ωB97M-V/SMD//B3LYP-D4 predicts that aqueous-phase Si–N bond breaking by H₃PO₄ in silicon nitride modeled by the Si(OH)₃-NHSiH₃ cluster (2 further explicit waters, etchant at 1 mol/L, associative path) (remark: this method missed its lab check) has an Eel(reactant complex) − Eel(separated reactants) of -43.5 kJ mol⁻¹, a ΔE_elec of TS1 (Si-O formation) vs. separated reactants of -32.7 kJ mol⁻¹, an electronic energy ΔE of the addition intermediate referenced to the free reactants of -73.5 kJ mol⁻¹, an electronic energy change from the isolated reactants to transition state 2 (Si-N bond dissociation) of -49.7 kJ mol⁻¹ and an electronic energy of the exit-channel complex relative to the separated-reactant asymptote of -104.9 kJ mol⁻¹.
ωB97M-V/SMD//B3LYP-D4 gives the aqueous cleavage of the Si-O bond of Si(OH)3-OB(OH)2 (a cluster model of borosilicate glass) by F⁻ with NH4⁺ (3 further explicit waters, etchant at 1 mol/L, its parts already together, associative path) (remark: this method missed its lab check) an Eel(reactant complex) − Eel(separated reactants) of -69.7 kJ mol⁻¹, a ΔE_elec of TS1 (Si-F formation) vs. separated reactants of -37.5 kJ mol⁻¹, an electronic energy ΔE of the addition intermediate referenced to the free reactants of -72.4 kJ mol⁻¹, an electronic energy change from the isolated reactants to transition state 2 (Si-O bond dissociation) of -28.4 kJ mol⁻¹ and an electronic energy of the exit-channel complex relative to the separated-reactant asymptote of -49.9 kJ mol⁻¹.
ωB97M-V/SMD//B3LYP-D4 predicts that the H₂O₂-induced oxidation in water of the In–As linkage in an In(OH)₂(H₂O)–AsH₂ cluster representing InAs (4 further explicit waters, etchant at 1 mol/L, multistep oxidation) (remark: this method missed its lab check; includes the metal's uptake of water; the metal may hold too few waters) has an Eel(reactant complex) − Eel(separated reactants) of -86.5 kJ mol⁻¹, an electronic energy of the first intermediate relative to the separated reactants (with the bond whole and no new group other than water on the metal after the oxidant has split) of -317.6 kJ/mol, an electronic energy ΔE of the second TS (transfer of 2 H) measured from the separated reactants of -292.2 kJ mol⁻¹, an electronic energy of the second intermediate relative to the separated reactants (with the bond whole and no new group other than water on the metal after the oxidant has split) of -338.0 kJ/mol and an electronic energy of the exit-channel complex relative to the separated-reactant asymptote of -342.7 kJ mol⁻¹.
ωB97M-V/SMD//B3LYP-D4 gives the wet-etch scission of the Si-N bond in the silicon-rich nitride cluster Si(SiH₃)₃-NHSiH₃ by OH⁻ (3 further explicit waters, etchant at 1 mol/L, associative path) (remark: this method missed its lab check) an Eel(reactant complex) − Eel(separated reactants) of -31.7 kJ mol⁻¹, a ΔE_elec of TS1 (Si-O formation) vs. separated reactants of -37.0 kJ mol⁻¹, an electronic energy ΔE of the addition intermediate referenced to the free reactants of -60.5 kJ mol⁻¹, an electronic energy of the second transition state (Si–N bond breaking with hydrogen transfer) with respect to the isolated reactants of -10.1 kJ mol⁻¹ and an electronic energy of the exit-channel complex relative to the separated-reactant asymptote of -90.4 kJ mol⁻¹.
ωB97M-V/SMD//B3LYP-D4 predicts that cleavage by HF in water of the Si-O bond of the Si(OH)-O corner of a Si₄O₆ cage, the remaining corners bearing H (cluster model for SiO₂) (3 further explicit waters, etchant at 1 mol/L, associative path) (remark: this method missed its lab check) has an Eel(reactant complex) − Eel(separated reactants) of -35.9 kJ mol⁻¹.
ωB97M-V/SMD//B3LYP-D4 gives the aqueous cleavage of the Si-Si bond of SiH2-SiH2 in the ring SiH2(SiH2)4 (a cluster model of amorphous silicon) by HF (3 further explicit waters, etchant at 1 mol/L, direct path with no adduct) (remark: this method missed its lab check) an Eel(reactant complex) − Eel(separated reactants) of -27.5 kJ mol⁻¹, an electronic energy of the transition state relative to the separated reactants (Si-F forms, Si-Si breaks and 4 H transfers) of 53.9 kJ/mol and an electronic energy of the exit-channel complex relative to the separated-reactant asymptote of -103.2 kJ mol⁻¹.
ωB97M-V/SMD//B3LYP-D4 gives the aqueous cleavage of the Si-C bond of Si(OH)2F-CH2SiH3 (a cluster model of SiC or SiCO) by water (helped by ethylenediamine) (3 further explicit waters, etchant at 1 mol/L, associative path) (remark: this method missed its lab check) an Eel(reactant complex) − Eel(separated reactants) of -64.4 kJ mol⁻¹, an electronic energy of the first transition state (Si–O bond formation with 2 hydrogen transfers) with respect to the isolated reactants of -21.7 kJ mol⁻¹, an electronic energy ΔE of the addition intermediate referenced to the free reactants of -51.6 kJ mol⁻¹, an electronic energy of transition state 2, where the silicon–carbon bond breaks and 2 hydrogen transfers occur, relative to infinitely separated reactants of 54.8 kJ mol⁻¹ and an electronic energy of the exit-channel complex relative to the separated-reactant asymptote of -145.7 kJ mol⁻¹.
ωB97M-V/SMD//B3LYP-D4 predicts that the aqueous cleavage of the Si-C bond of Si(OH)-CH2 at a corner of the cage Si4(CH2)6, whose other corners bear H (a cluster model of SiC) by acid hydrolysis with H3O⁺ (3 further explicit waters, etchant at 1 mol/L, dissociative path) (remark: this method missed its lab check; probably too high, as the hydronium must stay beside the bond) has an Eel(reactant complex) − Eel(separated reactants) of -36.7 kJ mol⁻¹, an electronic energy of the first transition state relative to the separated reactants (Si-C breaks and 3 H transfers) of 98.1 kJ/mol, an electronic energy of the intermediate relative to the separated reactants (with the bond broken and nothing in its place) of 15.4 kJ/mol and an electronic energy of the exit-channel complex relative to the separated-reactant asymptote of -102.1 kJ mol⁻¹.
ωB97M-V/SMD//B3LYP-D4 gives the aqueous cleavage of the Mo-O bond of MoO2(OH)-OMoO2OH (a cluster model of MoO3) by HF2⁻ (1 further explicit water, etchant at 1 mol/L, a path on which the metal first binds the new group) (remark: this method missed its lab check; includes the metal's uptake of water; the metal may hold too few waters; with so few waters the separated reactants lie too high, so the etchant seems too reactive; forms with a further bridge, which can be much lower, were left out) an Eel(reactant complex) − Eel(separated reactants) of -73.6 kJ mol⁻¹, an electronic energy of TS1 (Mo–F bond formation and H transfer) relative to the separated reactants of -63.8 kJ mol⁻¹, a relative electronic energy of IM1 with the bond uncleaved and a new non-water group on the metal center (separated reactants as zero) of -112.0 kJ mol⁻¹, an electronic energy of transition state 2 with respect to the isolated reactants, Mo-F formation and H transfer of -91.1 kJ mol⁻¹, an IM2 electronic energy vs. isolated reactants (non-water ligand added to metal, target bond unbroken) of -125.2 kJ mol⁻¹ and an E_elec of the Mo–O cleavage/H-transfer transition state TS3 relative to the sum of the isolated reactant energies of -82.8 kJ mol⁻¹.
ωB97M-V/SMD//B3LYP-D4 predicts that aqueous Si-O scission with HF as the etching species (SiF₃-OSiH₃ cluster for SiO₂) (1 further explicit water, etchant at 1 mol/L, associative path) (remark: this method missed its lab check) has an Eel(reactant complex) − Eel(separated reactants) of -21.6 kJ mol⁻¹, an electronic energy of TS1 (Si–F bond formation and H transfer) relative to the separated reactants of -13.5 kJ mol⁻¹, a first-intermediate (adduct) electronic energy relative to the free reactants of -28.2 kJ mol⁻¹, a relative electronic energy of TS2 (H transfer, separated reactants as zero) of 6.6 kJ mol⁻¹ and an electronic energy of the exit-channel complex relative to the separated-reactant asymptote of -30.7 kJ mol⁻¹.
ωB97M-V/SMD//B3LYP-D4 predicts that aqueous Sc-O scission with HCl as the etching species (ScCl₂(H₂O)-OSc(OH)₂(H₂O) cluster for Sc₂O₃) (3 further explicit waters, etchant at 1 mol/L, its parts already together, a path on which the metal first binds the new group) (remark: this method missed its lab check; includes the metal's uptake of water; the metal may hold too few waters; forms with a further bridge, which can be much lower, were left out) has an Eel(reactant complex) − Eel(separated reactants) of -206.8 kJ mol⁻¹, a ΔE_elec of TS1 (Sc-Cl formation) vs. separated reactants of -186.1 kJ mol⁻¹, a ΔE_elec (separated reactants → INT, bond intact, new metal-bound group other than H2O) of -222.8 kJ mol⁻¹, an electronic energy change from the isolated reactants to transition state 2 (Sc-O bond dissociation) of -158.4 kJ mol⁻¹ and an electronic energy of the exit-channel complex relative to the separated-reactant asymptote of -176.4 kJ mol⁻¹.
ωB97M-V/SMD//B3LYP-D4 predicts that Si-Si scission by HF(aq) (Si model cluster: Si(OH)₃-SiH(SiH₃)₂) (3 further explicit waters, etchant at 1 mol/L, associative path) (remark: this method missed its lab check) has an Eel(reactant complex) − Eel(separated reactants) of -42.9 kJ mol⁻¹, a ΔE_elec of TS1 (Si-F formation) vs. separated reactants of -16.0 kJ mol⁻¹, a first-intermediate (adduct) electronic energy relative to the free reactants of -34.6 kJ mol⁻¹, an electronic energy of TS2 (Si–Si bond cleavage) relative to separated reactants of -4.9 kJ mol⁻¹, an INT2 electronic energy relative to infinitely separated reactants (bond broken, new substituent on the central atom) of -23.9 kJ mol⁻¹ and an electronic energy of the third saddle point (H transfer) relative to the separated-reactant limit of -17.6 kJ mol⁻¹.
ωB97M-V/SMD//B3LYP-D4 gives aqueous Ga-O scission with H₂SO₄ as the etching species (Ga(OH)₂(H₂O)-OGa(OH)₂(H₂O) cluster for Ga₂O₃) (3 further explicit waters, etchant at 1 mol/L, its parts already together, a path on which the metal first binds the new group) (remark: this method missed its lab check; includes the metal's uptake of water; the metal may hold too few waters; forms with a further bridge, which can be much lower, were left out) an Eel(reactant complex) − Eel(separated reactants) of -155.5 kJ mol⁻¹, a ΔE_elec of TS1 (Ga-O formation) vs. separated reactants of -141.1 kJ mol⁻¹, a ΔE_elec (separated reactants → INT, bond intact, new metal-bound group other than H2O) of -178.1 kJ mol⁻¹, an electronic energy of the second transition state (Ga–O bond breaking with hydrogen transfer) with respect to the isolated reactants of -117.5 kJ mol⁻¹ and an electronic energy of the exit-channel complex relative to the separated-reactant asymptote of -160.4 kJ mol⁻¹.
ωB97M-V/SMD//B3LYP-D4 predicts that hydrolytic Hf–N bond cleavage with H₃O⁺ in acidic aqueous solution (oxidised hafnium nitride surface modelled as a Hf(OH)₃-NHHf(OH)₃ cluster) (3 further explicit waters, etchant at 1 mol/L, hydrolysis) (remark: this method missed its lab check; includes the metal's uptake of water; the metal may hold too few waters; forms with a further bridge, which can be much lower, were left out) has an Eel(reactant complex) − Eel(separated reactants) of -280.9 kJ mol⁻¹.
ωB97M-V/SMD//B3LYP-D4 predicts that the aqueous cleavage of the Si-O bond of SiF-O at a corner of the cube Si8O12, whose other corners bear H (a cluster model of SiO2) by F⁻ (3 further explicit waters, etchant at 1 mol/L, associative path) (remark: this method missed its lab check) has an Eel(reactant complex) − Eel(separated reactants) of -25.0 kJ mol⁻¹, a ΔE_elec of TS1 (Si-F formation) vs. separated reactants of -23.8 kJ mol⁻¹, an electronic energy ΔE of the addition intermediate referenced to the free reactants of -58.1 kJ mol⁻¹, an electronic energy change from the isolated reactants to transition state 2 (Si-O bond dissociation) of -4.5 kJ mol⁻¹ and an electronic energy of the exit-channel complex relative to the separated-reactant asymptote of -72.9 kJ mol⁻¹.
ωB97M-V/SMD//B3LYP-D4 gives the aqueous cleavage of the Si-Si bond of SiH3-SiH3 (a cluster model of silicon) by OH⁻ (1 further explicit water, etchant at 1 mol/L, associative path) (remark: this method missed its lab check; with so few waters the separated reactants lie too high, so the etchant seems too reactive) an Eel(reactant complex) − Eel(separated reactants) of -10.2 kJ mol⁻¹, a ΔE_elec of TS1 (Si-O formation) vs. separated reactants of -11.5 kJ mol⁻¹, a first-intermediate (adduct) electronic energy relative to the free reactants of -39.6 kJ mol⁻¹, an electronic energy of TS2 (Si–Si bond cleavage) relative to separated reactants of -23.1 kJ mol⁻¹, an INT2 electronic energy relative to infinitely separated reactants (bond broken, new substituent on the central atom) of -42.6 kJ mol⁻¹ and an electronic energy of the third saddle point (H transfer) relative to the separated-reactant limit of -30.8 kJ mol⁻¹.